First-principles data

We ran r²SCAN on monoclinic IrTaO5 in Cc, monoclinic and found that its formation energy is -1.88 eV atom⁻¹.
We ran r²SCAN on hexagonal Re3Co in P63/mmc, hexagonal and found that its net spin moment is 0.17 μB per atom.
We ran r²SCAN on the (110) surface of D03 Fe3Co in Fm-3m and found that its electron work function is 4.88 eV.
We ran HSE06 on rhombohedral Sr6P3N in R-3, rhombohedral and found that its calculated VBM–CBM gap is 1.54 eV.
When trigonal NiAs2O6 in P-31m, trigonal is calculated with r2SCAN+U, the net spin moment is 0.00 μB per atom.
When tetragonal K6Ta3Ni3Zn4As10 in P-4m2, tetragonal is calculated with r2SCAN+rVV10, the density is 5.63 g/cm³, the decomposition energy (negative if stable) is 47 meV/atom, the cohesive energy per atom is 3.70 eV atom⁻¹ and the density of states at the Fermi energy is 0.18 per eV per atom.
We ran r²SCAN on rhombohedral CuBe3 in R3m, rhombohedral and found that its formation energy is -0.12 eV atom⁻¹.
When orthorhombic HgZnSe2 in Pna21, orthorhombic is calculated with r2SCAN+rVV10, the hydrogenic donor binding energy is 3.6 meV, the a_B* of a hydrogen-like donor is 139.4 Å and the static relative permittivity ε_r screening a point charge is 14.5.
We ran r²SCAN on monoclinic Ni5Si4(210) in P21/m, monoclinic (nonmagnetic calculation) and found that its electron work function is 4.72 eV.
When YBiO4 in P4/nbm is calculated with HSE06+D3, the calculated minimum direct band gap is 2.66 eV, the calculated electronic band gap E_g with SOC included is 2.65 eV, the density is 7.92 g/cm³ and the decomposition energy (negative if stable) is 1 meV/atom.
When cubic RbSr3Ge2Ta2O12 in Pn-3m, cubic is calculated with r²SCAN, the largest atomic magnetic moment is 0.20 Bohr magnetons, the net magnetization is 0.05 T, the absolute DOS spin polarization at E_F is 93 % and the magnetic energy difference ΔE = E_other − E_FM (lowest-energy other order) is 4.3 meV per magnetic atom.
We ran r²SCAN on tetragonal Cd2HfO4(110) in P4122, tetragonal and found that its specific surface energy is 1.04 J m⁻².
We ran GGA-PBEsol on monoclinic In6Hf3Zr6N13 in P2/m, monoclinic and found that its formation energy is -1.24 eV atom⁻¹.
We ran GGA-PBEsol on rhombohedral MgGe(BO3)2 in R-3, rhombohedral (compare: mixture) and found that its GGA-PBEsol atomic volume is 8.75 Å³ per atom and its E_f (PBEsol) is -2.353 eV atom⁻¹.
We ran HSE06 on monoclinic KNbSe2 in P21/m, monoclinic and found that its calculated VBM–CBM gap is 0.00 eV.
We ran r²SCAN on Fe3Ir2Ga in Immm and found that its net spin moment is 1.61 μB per atom.
When tetragonal Na3O(N3) in P4/mbm, tetragonal is calculated with G0W0@r2SCAN, the calculated minimum direct gap minus fundamental gap from G0W0, excluding exciton binding is 0.13 eV.
When triclinic Zn2Ge3Ta2O13(12-1) in P-1, triclinic is calculated with r²SCAN, the IP is 7.49 eV.
When tetragonal NaRhBi(001) in I4/mmm, tetragonal is calculated with RPBE (remark: relaxed again to a volume 10% larger than its try's), the RPBE adsorption energy of H is 0.47 eV.
We ran r²SCAN on orthorhombic CsNb3O8(010) in Cmcm, orthorhombic and found that its H2O adsorption energy using the regularized-restored SCAN (r²SCAN) functional is -0.62 eV.
We ran PBEsol against the same mixture relaxed again on orthorhombic Ta8CuAu3 in Pmmm, orthorhombic (compare: mixture) and found that its PBEsol energy relative to the mixture of competing phases is 28 meV/atom.
We ran HSE06 on tetragonal MgBeSe2 in I-42d, tetragonal and found that its calculated minimum direct band gap is 3.62 eV and its calculated electronic band gap E_g with SOC included is 3.49 eV.
We ran r²SCAN on rhombohedral CuAuO2 in R-3m, rhombohedral and found that its density is 10.37 g/cm³, its decomposition energy (negative if stable) is -42 meV/atom, its cohesive energy per atom is 3.74 eV atom⁻¹ and its density of states at the Fermi energy is 0.18 per eV per atom.
When interstitial H in Be2WMoN4 in Pmn21 is calculated with r²SCAN, the relaxation volume of one H interstitial is 3.3 Å3 and the change in total magnetic moment of the cell on adding one H atom is 0.00 Bohr magnetons.